Simulation summary

Q: What does PET-OMat-S (machine-learned potential) give for rhombohedral FeAlAu2O4 [R-3m]?
A: The shear modulus (Hill average) is 76.47 GPa, the Young's modulus (Hill average) is 194.4 GPa, the elastic constant C11 is 268.0 GPa, the elastic constant C12 is 65.99 GPa, the elastic constant C13 is 58.13 GPa and the elastic constant C33 is 390.4 GPa.

Q: What does SevenNet-l3i5 (machine-learned potential) give for Sc5Bi4Se [Immm]?
A: The shear modulus (Hill average) is 26.42 GPa, the Young's modulus (Hill average) is 69.20 GPa, the Poisson's ratio (Hill average) is 0.310, the longitudinal speed of sound in a polycrystal is 3.610 km/s, the transverse speed of sound in a polycrystal is 1.896 km/s and the elastic Debye temperature is 213.8 K.

Task: estimate the PET-MAD-S 1.6 (machine-learned potential) result for rhombohedral W5Mo2 [R-3m].
Answer: shear modulus (Hill average) 110.4 GPa, Young's modulus (Hill average) 285.1 GPa, elastic constant C11 375.7 GPa, elastic constant C12 154.7 GPa, elastic constant C13 156.4 GPa and elastic constant C33 366.2 GPa

Q: What does MACE-MPA-0 (machine-learned potential) give for tetragonal SnAlMo4 [I422]?
A: The shear modulus (Hill average) is 34.95 GPa, the Young's modulus (Hill average) is 99.13 GPa, the elastic constant C11 is 256.3 GPa, the elastic constant C12 is 213.9 GPa, the elastic constant C13 is 150.6 GPa and the elastic constant C33 is 274.0 GPa.

Task: estimate the PET-OMat-S (machine-learned potential) result for rhombohedral PbGe11Si2 [R3m].
Answer: shear modulus (Hill average) 34.07 GPa, Young's modulus (Hill average) 84.56 GPa, elastic constant C11 103.7 GPa, elastic constant C12 26.61 GPa, elastic constant C13 30.70 GPa and elastic constant C33 106.2 GPa

Task: estimate the PET-OMat-S (machine-learned potential) result for Pd2CdAuZn [Cmcm].
Answer: shear modulus (Hill average) 33.71 GPa, Young's modulus (Hill average) 92.14 GPa, Poisson's ratio (Hill average) 0.367, longitudinal speed of sound in a polycrystal 3.682 km/s, transverse speed of sound in a polycrystal 1.689 km/s and elastic Debye temperature 222.5 K

Task: estimate the MACE-MPA-0 (machine-learned potential) result for cubic NiCo4Ti [F-43m].
Answer: shear modulus (Hill average) 81.86 GPa, Young's modulus (Hill average) 217.2 GPa, elastic constant C11 298.2 GPa, elastic constant C12 164.0 GPa, elastic constant C44 93.49 GPa and Poisson's ratio (Hill average) 0.327

Task: estimate the PET-OMat-S (machine-learned potential) result for orthorhombic Sc5As4Te [Immm].
Answer: shear modulus (Hill average) 50.05 GPa, Young's modulus (Hill average) 124.3 GPa, Poisson's ratio (Hill average) 0.242, longitudinal speed of sound in a polycrystal 5.421 km/s, transverse speed of sound in a polycrystal 3.162 km/s and elastic Debye temperature 374.8 K